{"compound": "Hf(OiPr)4 adsorbed on dried amorphous SiO2, with strained, exposed Si and 1.4 free OH per nm²", "system": "coverage 0.34 per nm², reacted: split into HfC9H21O3 (on O and Si) and C3H7O (on Si), 1 Hf-O bond opened", "method": "HSE06-D3//r2SCAN+rVV10", "remark": "the same calculation in r2SCAN+rVV10 missed its lab check; one small patch, and a learned potential made the glass; counts from the monomer, though the vapour can be largely dimers; the surface is metastable, as it has a lower form; other products may be lower", "energy of reactive adsorption from the gas phase, negative for exothermic adsorption [eV]": -5.08}